Relaxed structures from a DFT study of Ge on In's site at the In core of the Lomer edge dislocation in InP (F-43m)

They can include metastable forms and reference structures, such as a clean host or a free molecule. Learned potentials proposed many of the starting structures, and made any amorphous part.

The defect in the dipole's cell (GeIn279P280, charge +2, net moment 1 μB), relaxed in r2SCAN:
560
Lattice="20.6708 -20.9767 -2.0937 20.6722 20.9767 2.0832 0 0 16.707" pbc="T T T"
In 9.672 -1.16 -0.074
In 20.704 -18.76 -0.006
P 22.864 -17.257 -0.006
P 18.73 -17.208 -0.004
In 21.263 -12.775 -0.006
In 25.405 -12.814 -0.013
In 17.21 -12.651 -0.003
In 13.134 -12.457 -0.002
P 23.353 -11.272 -0.01
P 27.552 -11.346 -0.009
P 19.282 -11.202 -0.004
P 11.022 -11.105 0
P 15.232 -11.102 -0.001
In 8.931 -6.948 -0.011
In 13.094 -6.926 -0.018
In 17.181 -6.826 -0.007
In 21.199 -6.743 -0.006
In 25.354 -6.734 -0.007
In 29.58 -6.646 -0.007
In 33.803 -6.646 -0.009
P 11.001 -5.561 -0.033
P 6.963 -5.398 -0.026
P 15.093 -5.418 -0.012
P 19.117 -5.225 -0.007
P 23.23 -5.223 -0.007
P 27.41 -5.173 -0.007
P 35.973 -5.172 -0.009
P 31.692 -5.057 -0.008
In 12.402 -1.189 -0.027
In 1.561 -0.764 -0.001
In 5.71 -0.84 0
In 16.331 -0.835 -0.009
In 20.479 -0.763 -0.006
In 24.685 -0.734 -0.006
In 38.699 -0.733 -0.01
In 28.966 -0.647 -0.007
In 34.418 -0.646 -0.009
P 9.101 -2.591 2
P 12.938 -2.609 2.033
P 20.237 -20.205 2.083
In 23.124 -15.781 2.083
In 19.002 -15.742 2.084
P 25.285 -14.318 2.082
P 21.111 -14.248 2.083
P 17.117 -14.08 2.087
In 19.292 -9.753 2.082
In 23.367 -9.769 2.081
In 27.546 -9.794 2.081
In 11.022 -9.7 2.083
In 15.215 -9.695 2.082
P 8.918 -8.333 2.084
P 13.116 -8.319 2.078
P 25.447 -8.256 2.081
P 17.263 -8.247 2.081
P 21.314 -8.224 2.082
P 29.618 -8.203 2.08
In 11.013 -4.19 2.062
In 7.049 -4.013 2.087
In 15.002 -4.017 2.087
In 18.9 -3.766 2.083
In 23.014 -3.739 2.082
In 27.259 -3.66 2.081
In 36.124 -3.66 2.079
In 31.692 -3.507 2.08
P 5.259 -2.27 2.09
P 16.784 -2.267 2.085
P 20.874 -2.217 2.083
P 25.041 -2.205 2.082
P 38.343 -2.204 2.078
P 29.361 -2.115 2.081
P 34.023 -2.114 2.079
In 8.533 2.023 2.078
In 13.521 2.027 2.075
In 4.217 2.191 2.083
In 17.829 2.194 2.08
In 22.009 2.216 2.082
In 26.102 2.25 2.082
In 37.284 2.251 2.079
In 29.917 2.757 2.081
In 33.47 2.758 2.081
P 11.024 3.227 2.081
P 6.477 3.603 2.088
P 15.572 3.612 2.088
P 19.852 3.724 2.084
P 23.984 3.766 2.083
P 27.809 4.07 2.082
P 35.577 4.071 2.08
P 31.693 4.471 2.081
In 8.944 8.021 2.084
In 13.099 8.024 2.084
In 17.317 8.176 2.083
In 21.454 8.206 2.084
In 25.503 8.322 2.083
In 29.582 8.52 2.082
P 11.021 9.614 2.084
P 15.162 9.634 2.084
P 19.368 9.714 2.084
P 23.436 9.778 2.085
P 27.481 9.87 2.084
In 17.359 14.244 2.084
In 21.514 14.234 2.084
In 25.544 14.166 2.071
P 19.483 15.754 2.083
P 23.595 15.751 2.085
In 20.704 -18.76 4.172
P 22.865 -17.258 4.171
P 18.73 -17.209 4.171
In 21.26 -12.772 4.172
In 25.404 -12.813 4.177
In 17.205 -12.645 4.173
In 13.131 -12.451 4.173
P 23.352 -11.271 4.173
P 27.552 -11.346 4.171
P 19.278 -11.197 4.173
P 11.021 -11.095 4.174
P 15.227 -11.093 4.173
In 8.943 -6.939 4.174
In 13.094 -6.93 4.173
In 17.19 -6.832 4.172
In 21.203 -6.745 4.17
In 25.355 -6.735 4.169
In 29.58 -6.647 4.168
In 33.803 -6.646 4.168
P 11.015 -5.548 4.174
P 6.947 -5.425 4.174
P 15.1 -5.429 4.173
P 19.122 -5.227 4.171
P 23.232 -5.224 4.17
P 27.411 -5.173 4.169
P 35.973 -5.173 4.167
P 31.692 -5.058 4.168
In 9.535 -1.367 4.174
In 12.506 -1.358 4.173
In 1.569 -0.764 4.176
In 5.725 -0.833 4.175
In 16.32 -0.834 4.172
In 20.472 -0.765 4.171
In 24.682 -0.735 4.17
In 38.702 -0.734 4.166
In 28.966 -0.647 4.169
In 34.419 -0.647 4.168
P 7.994 0.611 4.174
P 14.051 0.615 4.173
P 3.764 0.748 4.176
P 18.279 0.75 4.172
P 22.476 0.77 4.171
P 26.695 0.827 4.17
P 36.69 0.829 4.167
P 30.576 1.376 4.169
P 32.81 1.376 4.168
In 11.023 4.828 4.174
In 6.662 5.109 4.175
In 15.386 5.115 4.173
In 19.592 5.2 4.173
In 23.711 5.232 4.171
In 27.696 5.503 4.17
In 35.691 5.504 4.169
In 31.694 5.823 4.169
P 8.921 6.452 4.174
P 13.123 6.455 4.173
P 17.433 6.667 4.173
P 21.607 6.732 4.173
P 25.597 6.893 4.171
P 29.588 7.133 4.171
P 33.799 7.133 4.17
In 11.021 11.178 4.174
In 15.167 11.186 4.173
In 19.352 11.217 4.172
In 23.429 11.233 4.167
In 27.491 11.272 4.169
P 17.267 12.724 4.172
P 25.459 12.742 4.161
P 13.094 12.775 4.173
P 21.405 12.758 4.171
In 19.698 17.239 4.172
In 23.813 17.212 4.172
P 21.838 18.76 4.171
P 20.231 -20.205 6.26
In 23.128 -15.783 6.261
In 19.005 -15.743 6.259
P 21.114 -14.251 6.26
P 25.3 -14.333 6.266
P 17.118 -14.082 6.258
In 19.291 -9.752 6.262
In 23.364 -9.762 6.259
In 27.547 -9.791 6.258
In 11.022 -9.7 6.264
In 15.215 -9.695 6.263
P 8.918 -8.332 6.264
P 13.115 -8.318 6.269
P 25.447 -8.254 6.258
P 17.262 -8.246 6.264
P 21.311 -8.22 6.26
P 29.619 -8.201 6.257
In 11.012 -4.19 6.285
In 7.048 -4.013 6.261
In 15 -4.016 6.259
In 18.9 -3.766 6.26
In 23.014 -3.739 6.258
In 27.259 -3.661 6.257
In 36.124 -3.66 6.256
In 31.692 -3.507 6.256
P 9.1 -2.592 6.347
P 12.937 -2.608 6.314
P 5.258 -2.271 6.259
P 16.783 -2.267 6.26
P 20.874 -2.217 6.26
P 25.041 -2.206 6.258
P 38.343 -2.205 6.255
P 29.361 -2.115 6.257
P 34.023 -2.115 6.256
In 8.534 2.022 6.271
In 13.522 2.027 6.271
In 4.217 2.19 6.268
In 17.829 2.193 6.264
In 22.01 2.215 6.26
In 26.102 2.249 6.259
In 37.285 2.25 6.255
In 29.917 2.756 6.257
In 33.47 2.757 6.257
P 11.024 3.227 6.266
P 6.478 3.602 6.262
P 15.573 3.612 6.257
P 19.852 3.722 6.26
P 23.984 3.766 6.259
P 27.809 4.068 6.258
P 35.577 4.07 6.256
P 31.693 4.47 6.257
In 8.944 8.022 6.264
In 13.1 8.024 6.262
In 17.318 8.177 6.261
In 21.46 8.213 6.26
In 25.505 8.326 6.258
In 29.584 8.525 6.257
P 11.021 9.614 6.263
P 15.163 9.635 6.261
P 19.37 9.715 6.261
P 23.442 9.789 6.259
P 27.482 9.875 6.258
In 25.528 14.149 6.258
In 17.358 14.243 6.261
In 21.512 14.235 6.259
P 19.481 15.754 6.26
P 23.593 15.751 6.259
In 20.708 -18.761 8.348
P 22.871 -17.261 8.349
P 18.733 -17.209 8.348
In 21.263 -12.773 8.347
In 25.402 -12.806 8.346
In 17.21 -12.651 8.347
In 13.133 -12.457 8.348
P 23.351 -11.267 8.347
P 27.553 -11.343 8.346
P 19.281 -11.201 8.348
P 11.021 -11.105 8.348
P 15.232 -11.102 8.346
In 21.198 -6.742 8.349
In 25.354 -6.733 8.347
In 29.58 -6.645 8.346
In 33.804 -6.645 8.345
P 23.229 -5.223 8.348
P 27.41 -5.172 8.346
P 35.974 -5.172 8.345
P 31.692 -5.057 8.345
In 20.479 -0.764 8.349
In 24.685 -0.735 8.347
In 38.699 -0.734 8.343
In 28.967 -0.647 8.346
In 34.419 -0.647 8.344
P 18.292 0.746 8.349
P 22.483 0.77 8.348
P 26.698 0.828 8.347
P 36.688 0.83 8.343
P 30.577 1.375 8.346
P 32.81 1.376 8.345
In 15.385 5.108 8.349
In 19.592 5.199 8.348
In 23.711 5.231 8.347
In 27.696 5.502 8.345
In 35.692 5.503 8.344
In 31.694 5.823 8.344
P 17.43 6.664 8.349
P 21.606 6.731 8.346
P 25.597 6.892 8.345
P 29.588 7.132 8.344
P 33.799 7.133 8.343
In 15.167 11.187 8.35
In 19.353 11.218 8.348
In 27.491 11.272 8.346
P 17.267 12.724 8.349
P 21.406 12.759 8.347
In 19.698 17.238 8.348
In 23.812 17.212 8.345
P 21.838 18.76 8.347
In 8.93 -6.948 8.359
In 13.094 -6.926 8.364
In 17.18 -6.825 8.352
P 11 -5.561 8.381
P 6.962 -5.399 8.374
P 15.092 -5.418 8.359
P 19.116 -5.224 8.351
In 9.671 -1.162 8.422
In 12.401 -1.188 8.374
In 1.562 -0.764 8.353
In 5.71 -0.841 8.35
In 16.331 -0.836 8.353
P 7.925 0.627 8.356
P 14.117 0.633 8.353
P 3.752 0.743 8.353
In 11.022 4.833 8.351
In 6.677 5.08 8.367
P 8.921 6.45 8.354
P 13.125 6.454 8.351
In 11.022 11.18 8.35
In 23.429 11.233 8.35
P 25.459 12.742 8.355
P 13.095 12.776 8.35
P 20.248 -20.208 10.436
In 23.127 -15.782 10.436
In 19.005 -15.744 10.436
P 25.289 -14.319 10.435
P 21.113 -14.25 10.436
P 17.119 -14.082 10.436
In 19.296 -9.755 10.435
In 23.366 -9.763 10.435
In 27.547 -9.79 10.434
In 11.022 -9.711 10.438
In 15.225 -9.708 10.437
P 8.915 -8.35 10.441
P 13.123 -8.341 10.439
P 17.266 -8.251 10.436
P 25.448 -8.253 10.435
P 21.313 -8.221 10.436
P 29.619 -8.201 10.434
In 18.892 -3.762 10.44
In 23.011 -3.737 10.437
In 27.258 -3.66 10.435
In 36.124 -3.66 10.433
In 31.691 -3.507 10.434
P 12.938 -2.586 10.438
P 5.25 -2.278 10.436
P 16.775 -2.267 10.444
P 20.87 -2.216 10.438
P 25.039 -2.205 10.436
P 38.343 -2.204 10.432
P 29.36 -2.115 10.435
P 34.023 -2.114 10.433
In 13.525 2.034 10.436
In 4.222 2.183 10.442
In 17.83 2.193 10.436
In 22.009 2.216 10.436
In 26.102 2.25 10.435
In 37.287 2.251 10.431
In 29.918 2.757 10.434
In 33.471 2.758 10.433
P 11.028 3.224 10.438
P 15.577 3.614 10.443
P 19.853 3.723 10.437
P 23.984 3.766 10.435
P 27.809 4.069 10.434
P 35.579 4.071 10.432
P 31.694 4.471 10.433
In 8.946 8.025 10.44
In 13.1 8.025 10.438
In 17.317 8.177 10.436
In 21.454 8.206 10.434
In 25.504 8.322 10.433
In 29.582 8.52 10.433
P 11.023 9.616 10.439
P 15.163 9.635 10.438
P 19.369 9.715 10.436
P 23.436 9.778 10.432
P 27.481 9.87 10.432
In 17.359 14.244 10.438
In 21.514 14.234 10.436
In 25.543 14.166 10.445
P 19.483 15.754 10.437
P 23.595 15.75 10.433
In 11.011 -4.158 10.461
In 7.055 -4 10.482
In 14.982 -4.009 10.455
In 8.561 1.986 10.451
P 6.499 3.57 10.468
P 9.093 -2.531 10.57
In 20.708 -18.761 12.525
P 22.871 -17.261 12.522
P 18.733 -17.209 12.524
In 21.263 -12.773 12.524
In 25.402 -12.806 12.524
In 17.212 -12.653 12.526
In 13.134 -12.458 12.527
P 23.351 -11.267 12.524
P 27.553 -11.343 12.523
P 19.281 -11.2 12.525
P 11.022 -11.107 12.527
P 15.234 -11.105 12.526
In 8.943 -6.956 12.528
In 13.104 -6.946 12.527
In 17.192 -6.835 12.526
In 21.202 -6.743 12.525
In 25.355 -6.733 12.524
In 29.58 -6.645 12.523
In 33.803 -6.645 12.522
P 11.018 -5.576 12.527
P 6.936 -5.458 12.528
P 15.103 -5.44 12.526
P 19.121 -5.226 12.525
P 23.232 -5.223 12.524
P 27.411 -5.172 12.523
P 35.972 -5.172 12.521
P 31.692 -5.057 12.522
Ge 9.634 -1.333 12.528
In 12.342 -1.285 12.528
In 5.742 -0.868 12.528
In 1.583 -0.767 12.529
In 16.277 -0.83 12.526
In 20.458 -0.763 12.525
In 24.677 -0.734 12.524
In 38.708 -0.733 12.52
In 28.965 -0.646 12.523
In 34.421 -0.646 12.521
P 8.1 0.448 12.528
P 14.003 0.605 12.527
P 3.793 0.734 12.529
P 18.255 0.741 12.525
P 22.468 0.768 12.524
P 26.693 0.827 12.524
P 36.694 0.829 12.52
P 30.577 1.376 12.522
P 32.811 1.377 12.522
In 11.024 4.828 12.527
In 6.667 5.11 12.528
In 15.388 5.117 12.526
In 19.592 5.2 12.525
In 23.71 5.231 12.523
In 27.695 5.502 12.522
In 35.693 5.503 12.521
In 31.694 5.822 12.521
P 8.924 6.454 12.528
P 13.124 6.454 12.527
P 17.434 6.669 12.526
P 21.606 6.732 12.524
P 25.596 6.892 12.522
P 29.588 7.131 12.521
P 33.8 7.132 12.521
In 11.022 11.181 12.527
In 15.167 11.187 12.526
In 19.349 11.217 12.525
In 23.418 11.222 12.52
In 27.486 11.261 12.524
P 17.266 12.724 12.526
P 25.449 12.725 12.518
P 13.094 12.777 12.527
P 21.402 12.757 12.524
In 19.698 17.238 12.526
In 23.806 17.205 12.523
P 21.838 18.76 12.525
P 9.095 -2.53 14.486
P 20.231 -20.204 14.613
In 23.129 -15.784 14.61
In 19.006 -15.745 14.614
P 21.115 -14.251 14.612
P 25.3 -14.333 14.603
P 17.12 -14.083 14.615
In 19.296 -9.755 14.615
In 23.365 -9.763 14.612
In 27.547 -9.791 14.611
In 11.023 -9.711 14.617
In 15.225 -9.708 14.615
P 8.915 -8.351 14.615
P 13.123 -8.341 14.615
P 17.266 -8.251 14.616
P 25.448 -8.254 14.612
P 21.312 -8.221 14.613
P 29.619 -8.201 14.611
In 11.013 -4.158 14.594
In 7.056 -3.999 14.573
In 14.983 -4.009 14.599
In 18.893 -3.762 14.611
In 23.011 -3.737 14.612
In 27.258 -3.66 14.611
In 36.124 -3.66 14.609
In 31.691 -3.507 14.61
P 12.939 -2.588 14.616
P 5.251 -2.277 14.621
P 16.775 -2.268 14.608
P 20.87 -2.216 14.612
P 25.039 -2.205 14.612
P 38.343 -2.204 14.608
P 29.36 -2.114 14.611
P 34.023 -2.114 14.61
In 8.559 1.986 14.605
In 13.524 2.033 14.617
In 4.222 2.183 14.617
In 17.83 2.192 14.614
In 22.009 2.216 14.613
In 26.102 2.25 14.612
In 37.287 2.251 14.609
In 29.918 2.758 14.611
In 33.471 2.758 14.61
P 11.028 3.223 14.617
P 6.498 3.571 14.588
P 15.576 3.614 14.61
P 19.852 3.722 14.612
P 23.984 3.767 14.612
P 27.809 4.069 14.611
P 35.579 4.071 14.61
P 31.694 4.472 14.61
In 8.946 8.025 14.615
In 13.1 8.025 14.615
In 17.317 8.177 14.615
In 21.454 8.207 14.613
In 25.499 8.319 14.612
In 29.582 8.518 14.611
P 11.022 9.616 14.616
P 15.162 9.635 14.615
P 19.368 9.715 14.614
P 23.436 9.781 14.612
P 27.479 9.864 14.611
In 25.512 14.132 14.612
In 17.356 14.243 14.614
In 21.507 14.232 14.613
P 23.589 15.747 14.613
P 19.479 15.753 14.614
P 7.925 0.628 16.7
P 14.116 0.633 16.7
P 3.751 0.743 16.706
P 18.292 0.747 16.701
P 22.482 0.772 16.701
P 26.698 0.829 16.701
P 36.688 0.83 16.697
P 30.577 1.377 16.699
P 32.81 1.378 16.699
In 11.022 4.832 16.703
In 6.676 5.08 16.69
In 15.384 5.108 16.703
In 19.591 5.198 16.701
In 23.709 5.23 16.702
In 27.695 5.502 16.7
In 35.693 5.503 16.698
In 31.694 5.822 16.699
P 8.921 6.45 16.701
P 13.124 6.454 16.703
P 17.43 6.664 16.703
P 21.605 6.731 16.702
P 25.595 6.891 16.701
P 29.588 7.131 16.7
P 33.8 7.132 16.699
In 11.021 11.18 16.704
In 15.166 11.187 16.703
In 19.35 11.217 16.703
In 23.419 11.223 16.704
In 27.486 11.261 16.699
P 17.265 12.724 16.703
P 25.45 12.725 16.705
P 13.094 12.776 16.704
P 21.403 12.758 16.702
In 19.698 17.239 16.701
In 23.806 17.205 16.702
P 21.838 18.76 16.7
